First-principles data

beta-Ga₂O₃, Na_Ga, q = -2 defect at the Ga(oct) position by PBEsol => distance between Na and its nearest O neighbour 2.12 Å, spring constant for stretching between sodium and the closest oxygen atom 4.4 eV/Å², distance from Na to each of its 2nd to 3rd closest O neighbors 2.20 Å, k_stretch(Na–O) for the 2nd–3rd closest O atoms to Na 3.0 eV/Å², separation between sodium and its 4th closest neighboring oxygen atom 2.23 Å, k_stretch(Na–O) for the 4th nearest O 2.4 eV/Å²